DFT-PBEsol gives a (100)-oriented surface of WGeSi [C2/m] (8.0-Å-thick slab) a calculated E_gap of 0.00 eV.